Calculated properties

We ran r2SCAN+rVV10 on the (1 1 0) surface plane of cubic TaMnFeSn intermetallic in No. 216 (12.9 Å thick film) and found that its WF is 4.62 eV.
When Si_Ga in rhombohedral Ca₂Mg₃Ga intermetallic in No. 166 (25% Si doping) is calculated with r2SCAN, the unit cell dimension a is 5.989 Å, the lattice constant c is 14.76 Å, the average of the 6 shortest interatomic distances from the doping site is 2.989 Å and the relative variation of the volume per atom is -0.896 %.
When neutral V_Au (12-fold site) in tetragonal MgAu₆ intermetallic in No. 123 (Mg-rich limit, 28-atom supercell) is calculated with r2SCAN+SOC (remark: doubtful: it includes the strain energy of another functional's geometry), the formation enthalpy is 0.20 eV.
We ran PBEsol+DMFT on beta-manganese(II) tetraborate and found that its max. long-lived d moment (PM state) is 4.870 μ_B and its maximum equal-time d-shell moment is 4.882 μ_B.